rhombohedral KH3F4 (R-3c) (+4.5% axial strain along [1-100] at fixed cross-section) was studied in DFT (PBE), where its mean distance to the nearest neighbour equals 1.273 Å, its shortest distance from K to its first shell of neighbours equals 2.771 Å and its longest distance from K to its first shell of neighbours equals 2.844 Å.
Within DFT (PBE), ZrO2 (Pca21) (+3% uniaxial strain along [010], other dimensions held) is found to have a mean distance to the nearest neighbour of 2.098 Å, a shortest distance from Zr to its first shell of neighbours of 2.075 Å and a longest distance from Zr to its first shell of neighbours of 2.348 Å.
Within DFT (PBE), orthorhombic CaZrGa2Si2 (Imm2) (in the CaZrSn2Si2 lattice) is found to have a mean distance to the nearest neighbour of 2.608 Å and a mean distance from the Ga site to its first shell of neighbours of 2.447 Å.
cubic CdAu2Sn (F-43m) (in the CdZn2Sn lattice) was studied in DFT (PBEsol), where its mean distance to the nearest neighbour equals 2.953 Å and its mean distance from the Au site to its 8 nearest neighbours equals 2.953 Å.
Within DFT (PBEsol), hexagonal LaZn5 (P6/mmm) (-2.4% (0001) biaxial strain, out-of-plane dimension fixed) is found to have a mean distance to the nearest neighbour of 2.656 Å, a shortest distance from Zn to its first shell of neighbours of 2.584 Å and a longest distance from Zn to its first shell of neighbours of 2.612 Å.
orthorhombic SrCaZr2O6 (Imm2) (in the SrCaRu2O6 lattice) was studied in DFT (r2SCAN), where its mean distance to the nearest neighbour equals 2.063 Å and its mean distance from the Zr site to its 6 nearest neighbours equals 2.022 Å.
RuMn3O8 (Pm) (+1.6% uniaxial strain along [100], other dimensions held) was studied in DFT (PBE) (remark: not the ground state; doubtful), where its mean distance to the nearest neighbour equals 1.914 Å, its shortest distance from Ru to its first shell of neighbours equals 1.950 Å and its longest distance from Ru to its first shell of neighbours equals 2.019 Å.
monoclinic tantalum(V) oxide (Cm) ([010]–[001] shear strain: +4.5%) was studied in DFT (r2SCAN), where its mean distance to the nearest neighbour equals 1.935 Å, its shortest distance from Ta to its first shell of neighbours equals 1.861 Å and its longest distance from Ta to its first shell of neighbours equals 2.426 Å.
rhombohedral germanium(II) selenide (+2% (0001) biaxial strain, out-of-plane dimension fixed) was studied in DFT (PBEsol), where its mean distance to the nearest neighbour equals 2.693 Å, its shortest distance from Ge to its first shell of neighbours equals 2.693 Å and its longest distance from Ge to its first shell of neighbours equals 2.980 Å.
Within DFT (PBEsol), monoclinic germanium oxide (C2) (remark: doubtful) is found to have a mean distance to the nearest neighbour of 1.766 Å and a mean distance from the Ge site to its 4 nearest neighbours of 1.771 Å.
Within DFT (PBE), α-TeVO4 (P21/c) (+4.5% axial strain along [100] at fixed cross-section) is found to have a mean distance to the nearest neighbour of 1.860 Å, a shortest distance from V to its first shell of neighbours of 1.707 Å and a longest distance from V to its first shell of neighbours of 2.098 Å.
Within DFT-LDA, a sheet of Bi2Se2Te (-1.6% biaxial strain in its plane) is found to have a mean distance to the nearest neighbour of 2.898 Å, a height between the outermost atoms of 7.345 Å, a shortest distance from Se to its first shell of neighbours of 2.827 Å and a longest distance from Se to its first shell of neighbours of 2.827 Å.
Within PBE+D3(BJ), PtTe2 (P-3m1) (on the lattice of VTe2) is found to have a mean distance to the nearest neighbour of 2.675 Å and a mean distance from the Pt site to its 6 nearest neighbours of 2.675 Å.
hexagonal Cu3Sn (P63/mmc) (-3% (0001) biaxial strain, out-of-plane dimension fixed) was studied in DFT-LDA, where its mean distance to the nearest neighbour equals 2.531 Å, its shortest distance from Cu to its first shell of neighbours equals 2.497 Å and its longest distance from Cu to its first shell of neighbours equals 2.772 Å.
Within DFT (PBE), a two-dimensional crystal of NbMoS4 (under an in-plane biaxial strain of +1%) is found to have a mean distance to the nearest neighbour of 2.438 Å, a height between the outermost atoms of 3.104 Å, a shortest distance from Nb to its first shell of neighbours of 2.464 Å and a longest distance from Nb to its first shell of neighbours of 2.488 Å.
Within PBE+D3(BJ), 1T-zirconium disulphide (P-3m1) (in the SnS2 lattice) is found to have a mean distance to the nearest neighbour of 2.566 Å and a mean distance from the Zr site to its 6 nearest neighbours of 2.566 Å.
Within DFT (r2SCAN), Hf2TiO6 (Immm) (on the lattice of Hf2ZrO6) is found to have a mean distance to the nearest neighbour of 2.163 Å and a mean distance from the Ti site to its 8 nearest neighbours of 2.159 Å.
Within DFT (PBE), GeSiO4 (F-43m) (on the lattice of SnSiO4) is found to have a mean distance to the nearest neighbour of 1.726 Å and a mean distance from the Ge site to its 4 nearest neighbours of 1.838 Å.
Within DFT (PBEsol), rhombohedral Ag4PbP10 (R3m) (in the Cu4PbP10 lattice) is found to have a mean distance to the nearest neighbour of 2.233 Å and a mean distance from the Ag site to its first shell of neighbours of 2.384 Å.
rhombohedral Mn3Fe8Co (R32) (-2.25% axial strain along [1-100] at fixed cross-section) was studied in DFT (PBEsol), where its mean distance to the nearest neighbour equals 2.371 Å, its shortest distance from Co to its first shell of neighbours equals 2.375 Å and its longest distance from Co to its first shell of neighbours equals 2.422 Å.
monoclinic Mg2GeSnN4 (Pc) (+2% (001) biaxial strain, out-of-plane dimension fixed) was studied in DFT (PBE), where its mean distance to the nearest neighbour equals 2.007 Å, its shortest distance from N to its first shell of neighbours equals 1.904 Å and its longest distance from N to its first shell of neighbours equals 2.215 Å.
Within DFT (PBEsol), trigonal MnFe5 (P-3m1) (+1.5% (0001) biaxial strain, out-of-plane dimension fixed) is found to have a mean distance to the nearest neighbour of 2.402 Å, a shortest distance from Mn to its first shell of neighbours of 2.408 Å and a longest distance from Mn to its first shell of neighbours of 2.440 Å.
Within DFT (PBE), orthorhombic GeHf2O6 (C222) (under biaxial strain of -2% in the (100) plane) (remark: doubtful) is found to have a mean distance to the nearest neighbour of 1.847 Å, a shortest distance from Ge to its first shell of neighbours of 1.762 Å and a longest distance from Ge to its first shell of neighbours of 1.762 Å.
Within DFT (PBEsol), tetragonal ScPbSe2I (I-4m2) (in the ScSnSe2I lattice) is found to have a mean distance to the nearest neighbour of 2.731 Å and a mean distance from the Pb site to its 6 nearest neighbours of 3.043 Å.